F-terminated wurtzite ZnO(10-10) with 11.9 F/nm², ligand transfer F* + Hacac → acac* + HF, which hands acac to a top Zn atom (originally bonded to 4 F and 1 O), 1.34 nm² slab cell | rev-vdW-DF2//r²SCAN+rVV10 (remark: r2SCAN+rVV10 missed its lab check on barriers; a higher saddle may lie on the way; the surface is metastable, as it has a lower form) | activation barrier relative to the adsorbed state: 0.58 eV | apparent activation barrier relative to the separated reactants: -0.37 eV | ETS − E_products(ads): 0.02 eV | overall activation energy with desorption included, taken as the largest climb from any state to a later one: 0.65 eV
α-quartz SiO2(0001) with 9.7 geminal silanols per nm², etch step (*O)Si(OH)3 + H2O(g) + NH3(g) → *OH + NH3(g) + Si(OH)4(g) (H2O breaking the last Si-O back bond, with NH3 as the proton's relay; once the site has reacted with 1 H2O), 1.44 nm² cell | HSE06-D3(BJ)//r²SCAN+rVV10 (remark: r2SCAN+rVV10 missed its lab check on barriers) | activation barrier relative to the adsorbed reactants: 0.99 eV | transition state energy ETS referenced to the free reactants: -0.28 eV
hydroxylated m-HfO2(-111) (2.3 terminal OH/nm², 2.3 bridging OH/nm²), reaction O-H* + HfCl4 → O-HfCl3* + HCl, in-plane cell area 1.31 nm² | ωB97M-V//r²SCAN+rVV10 (remark: r2SCAN+rVV10 missed its lab check on barriers; the saddle may be that of another motion) | activation energy from the adsorbed state: 0.60 eV | ΔETS (vs. separated reactants): -2.60 eV | largest on-path barrier, referenced to a local minimum along the path: 0.65 eV
slab of GaN(10-10) with one OH adsorbed at each top-layer Ga site and one H at each top-layer N site, etch step *Ga + *NH2 + HF(g) → *Ga-F + NH3(g) (HF turning NH2 into NH3; once the site has reacted with 1 HF), A_cell = 0.99 nm² | HSE06-D3(BJ)//r²SCAN+rVV10 (remark: not checked against measurements; a higher saddle may lie on the way; the saddle covers only a later part of the step) | activation barrier relative to the adsorbed reactants: 1.24 eV | transition state energy ETS referenced to the free reactants: 0.54 eV
stepped Si(001)-(2×1) with rebonded SB steps, H-terminated except at the reaction site, reaction SnH4(g) → SnH3* + H* (dissociative adsorption) at two neighbouring rebonded atoms at a step's foot (bare Si and bare Si), in-plane supercell area 4.73 nm² | r²SCAN+rVV10 (remark: this method missed its lab check on barriers; no saddle was found) | activation energy from the start of the reaction path: 0.00 eV
AlN(0001) with 3/4 ML NH2 and 1/4 ML NH3 on the top-layer Al atoms, reaction Ru(PhEt)(Et-chd) → Ru(PhEt)* + Et-chd (Ru(PhEt)(Et-chd) = (1-ethyl-1,4-cyclohexadiene)(ethylbenzene)ruthenium), in-plane cell area 1.00 nm² | HSE06-D3(BJ)//r²SCAN+rVV10 (remark: r2SCAN+rVV10 missed its lab check on barriers; a lower path may exist; crowded by its periodic images; from a constrained structure, not a true saddle; the polar slab has an unscreened field) | activation energy from the adsorbed state: 2.10 eV
clean α-Al2O3(0001) surface, etch step (*Cl)2(*O)3AlCl → the surface without it + AlCl3(g) (AlCl3 leaving; once the site has reacted with 3 HCl), 1.37 nm² slab cell | rev-vdW-DF2//r²SCAN+rVV10 (remark: not checked against measurements; the products lie above the transition state; the saddle covers only part of the step) | activation energy: 2.30 eV | overall activation energy with desorption included, taken as the largest climb from any state to a later one: 5.50 eV
Si0.5Ge0.5(100)-(2×1), with one F on each dimer atom, etch step (*GeF)(*Si)2SiF + HF(g) → (*Si)2SiF2 + *GeHF (HF breaking the Si-Ge dimer bond), at the Si that starts bonded to F at 1.60, Si at 2.35, Si at 2.36 and Ge at 2.47 Å, whose 2.47 Å bond breaks, 1.22 nm² cell | HSE06-D3(BJ)//r²SCAN+rVV10 (remark: r2SCAN+rVV10 missed its lab check on barriers; one random arrangement of the alloy) | activation barrier relative to the adsorbed reactants: 1.36 eV | transition state energy ETS referenced to the free reactants: 0.99 eV | back-reaction barrier: 2.50 eV
amorphous TiO2 with 4.1 OH per nm², reaction HfCp2Cl2 → Hf(C5H5)2Cl* + Cl* (HfCp2Cl2 = dichlorobis(cyclopentadienyl)hafnium), 1.46 nm² cell | r²SCAN+rVV10 (remark: this method missed its lab check on barriers; one patch of a glass that a learned potential made) | activation energy from the adsorbed state: 0.11 eV | ΔETS (vs. separated reactants): -1.31 eV
hydroxyl-covered β-Ga2O3(010) surface bearing 5.8 terminal and 5.8 bridging OH groups nm⁻², reaction O-H* + SnMe(NMe2)3 → O-SnMe(NMe2)2* + HNMe2 (first ligand exchange), in-plane supercell area 1.37 nm² | rev-vdW-DF2//r²SCAN+rVV10 (remark: r2SCAN+rVV10 missed its lab check on barriers; a barrierless path may exist) | activation barrier relative to the adsorbed state: 0.44 eV | relative energy of the transition state (zero = separated reactants): -0.68 eV | barrier for the back reaction of the adsorbed products: 0.88 eV | overall reaction barrier, maximum energy rise from any state to a subsequent state, including product desorption: 0.89 eV
hydrogenated amorphous silicon carbon nitride (SiCN:H) with 39 at.% H (model composition Si36N22C28H54), reaction Si-H + H2S → Si-SH + H2 of one molecule with one Si-H bond, for the bond with the lowest-energy transition state found | PBE0-D3(BJ) on r²SCAN+rVV10 geometries (remark: barely checked against measurements; the glass is a bond-switching model; probably about 0.2 eV too low, to judge by coupled cluster on molecules) | ΔE‡ relative to the molecule's lowest minimum beside the bond: 1.80 eV
clean ruthenium (0001) surface, reaction EtI → C2H4* + I* + H* (in which further bonds part too; EtI = iodoethane), in-plane cell area 1.01 nm² | RPBE//r²SCAN+rVV10 (remark: r2SCAN+rVV10 missed its lab check on barriers; a lower path may exist; a structure isn't fully relaxed; its electronic state is in doubt) | activation energy from the adsorbed state: 0.18 eV | ΔETS (vs. separated reactants): -0.23 eV
organosilicate glass (SiCOH) with one methyl group to three Si (modelled as Si30C10O55H30), reaction Si-CH3 + NH3 → Si-NH2 + CH4 of one molecule with one Si-CH3 bond, at the bond with the lowest transition state found | rev-vdW-DF2 on r²SCAN+rVV10 geometries (remark: barely checked against measurements; the glass is a bond-switching model; probably about 0.2 eV too low, to judge by coupled cluster on molecules) | ΔE‡ relative to the molecule's lowest minimum beside the bond: 1.91 eV
amorphous WO3 with an OH density of 4.1 nm⁻², as a model of native W oxide, reaction O-H* + Ru(acac)2(CO)2 → O-Ru(acac)(CO)2* + Hacac (Ru(acac)2(CO)2 = bis(acetylacetonato)dicarbonylruthenium), in-plane cell area 1.46 nm² | rev-vdW-DF2//r²SCAN+rVV10 (remark: r2SCAN+rVV10 missed its lab check on barriers; a higher saddle may lie on the way; one patch of a glass that a learned potential made; the saddle covers only part of the step) | activation energy from the adsorbed state: 0.90 eV | ΔETS (vs. separated reactants): -0.15 eV
clean (001) surface of C54-TiSi2, reaction C4H10O3P* → C4H9* + HO3P* at a full inhibitor layer of butylphosphonic acid (bound by BuPO3H2 → PC4H10O3* + H*; 3.8 per nm²), in-plane cell area 1.57 nm² | optB88-vdW//r²SCAN+rVV10 (remark: r2SCAN+rVV10 missed its lab check on layers' densities and losses; the slab has a lower form) | activation barrier: 2.78 eV
clean Si0.25Ge0.75(001)-(2×1) surface, reaction GeH4(g) → GeH3* + H* (dissociative adsorption) at the two atoms of one dimer (bare Si and bare Si), in-plane supercell area 2.51 nm² | HSE06-D3(BJ)//r²SCAN+rVV10 (remark: r2SCAN+rVV10 missed its lab check on barriers; one random arrangement of the alloy) | activation barrier relative to the adsorbed state: 0.34 eV | relative energy of the transition state (zero = separated reactants): -0.12 eV | reverse barrier height Eb,rev: 2.26 eV
clean InN(10-10), reaction Zn (adatom) + In (top layer) → Zn (top layer) + In (adatom) (an adatom's exchange into the top layer), 1.61 nm² cell | rev-vdW-DF2//r²SCAN+rVV10 (remark: not checked against measurements) | activation energy: 0.90 eV | reverse barrier height Eb,rev: 1.65 eV
β-Si3N4(0001) surface with OH and NH densities of 6.0 and 6.0 nm⁻², respectively, reaction O-H* + HfCp2Cl2 → O-Hf(C5H5)2Cl* + HCl (HfCp2Cl2 = dichlorobis(cyclopentadienyl)hafnium), in-plane cell area 1.50 nm² | optB88-vdW//r²SCAN+rVV10 (remark: r2SCAN+rVV10 missed its lab check on barriers; the saddle may be that of another motion; the slab has a lower form) | activation energy from the adsorbed state: 0.79 eV | ΔETS (vs. separated reactants): -0.10 eV
dimerized Ge(100)-(2×1) with one terminal Ge-H bond per dimer atom, etch step (*Ge)2(*GeH)GeF + HF(g) → (*Ge)2GeF2 + *GeH2 (HF breaking the Ge-Ge dimer bond), A_cell = 1.28 nm² | RPBE//r²SCAN+rVV10 (remark: r2SCAN+rVV10 missed its lab check on barriers) | activation barrier relative to the adsorbed reactants: 1.35 eV | transition state energy ETS referenced to the free reactants: 1.16 eV | back-reaction barrier: 1.33 eV
otherwise bare InP(001)(2×4) mixed-dimer surface, reaction C2H5* → H* + C2H4(g) (β-hydride elimination; the group's β H atom goes to a surface P atom that is bonded to its site) at the two atoms of one dimer (In-C2H5 and bare P), in-plane supercell area 2.77 nm² | HSE06-D3(BJ)//r²SCAN+rVV10 (remark: not checked against measurements) | activation energy: 0.99 eV | barrier for the back reaction of the adsorbed products: 0.35 eV
SiO2 glass with six Si atoms per OH group (represented by Si36O75H6), reaction Si-O + HCl → Si-Cl + H-O of one molecule with one Si-O bond, a single typical 1.64 Å bond between the attacked Si (bound to 4 O) and the leaving O (bound to 2 Si, bond angle 132°) | r²SCAN on r²SCAN+rVV10 geometries (remark: barely checked against measurements; the glass is a bond-switching model; probably about 0.2 eV too low, to judge by coupled cluster on molecules; the highest of 2 saddles) | ΔE‡ relative to the molecule's lowest minimum beside the bond: 1.96 eV
clean copper (111) surface, reaction SiMe3(NMe2) → SiMe3* + NMe2* (SiMe3(NMe2) = (dimethylamino)trimethylsilane), in-plane cell area 0.88 nm² | RPBE//r²SCAN+rVV10 (remark: r2SCAN+rVV10 missed its lab check on barriers) | activation energy from the adsorbed state: 2.20 eV | ΔETS (vs. separated reactants): 2.96 eV
otherwise clean GaAs(001)-c(4×4)α, reaction AsH3(g) + CH3* → AsH2* + CH4(g) (exchange with a surface group; the molecule's H atom bonds to the surface group's C atom, and the rest of the molecule stays on the surface) at a surface Ga atom, a neighbouring As bears H, the dimer is the middle one of its block, 1.28 nm² cell | r²SCAN+rVV10 (remark: not checked against measurements) | activation barrier relative to the adsorbed state: 1.37 eV | relative energy of the transition state (zero = separated reactants): 0.83 eV | barrier for the back reaction of the adsorbed products: 1.04 eV
amorphous InGaZnO4 with a surface OH concentration of 6.9 × 10¹⁴ cm⁻², etch step HCl(g) → Cl (on 1 Ga) + H (on 1 O) (HCl splitting its H-Cl bond, starting over Zn and O), 1.16 nm² slab cell | r²SCAN+rVV10 (remark: not checked against measurements; no saddle was found; one patch of a glass that a learned potential made; the surface is metastable, as it has a lower form) | activation energy from the initial state: 0.00 eV